Cs2NaSbO4 (space group I-4), under an applied pressure of 1 GPa | mTASK | calculated energy gap 5.28 eV
C2H7N3O2 (space group P-1), +2.4% equibiaxial strain in (010), other strain components zero | optB88-vdW | calculated energy gap 3.83 eV